Y6Se11 [C222] | DFT-r2SCAN | formation energy: -1.9 eV/atom